First-principles data

| Crystal | Space group | System | Theory | Remark | ¹¹⁹Sn isotropic hyperfine parameter [MHz] | Axial component b of the tin-119 hyperfine tensor (A∥ = A$_{iso}$ + 2b) [MHz] |
|---|---|---|---|---|---|---|
| rutile tin dioxide | P4$_2$/mnm | H interstitial next to a Ga atom occupying a Sn lattice site, charge +1, spin 1/2, about C1 symmetry, nucleus: Sn with 6 O at 2.06 to 2.07 Å, 4.77 Å from the atom with the most spin | r2SCAN on HSE06 geometries | the isotropic part lacks core polarization | 27.3 | -0.50 |
| monoclinic hafnium oxide | - | W atom occupying a Hf lattice site next to a Sn atom occupying a Hf lattice site, charge +1, spin 1/2, about C1 symmetry, nucleus: Sn with 6 O at 2.02 to 2.17 Å, part of the defect, 3.65 Å from the atom with the most spin | HSE | the isotropic part lacks core polarization | -81.1 | -2.35 |